Simulation summary

r2SCAN run on bcc Mo Σ17 (1 5̄ 5)/(7̄ 1̄ 1) asymmetric grain boundary (61.9°) with interstitial C, site at rank 61 of 64 in descending stability according to a machine-learned interatomic potential, solute atoms per area 0.71 nm⁻² (remark: not checked against measurements) finished: segregation energy E_seg, referenced to the lowest-energy site in bulk Mo (negative means segregation is favorable) = -0.07 eV